Compound	Case	Method	Surface energy per unit area [J m⁻²]
layered perovskite VSr$_{2}$O$_{4}$(100)	3.8 Å film	MACE-MPA-0 (machine-learned potential)	0.75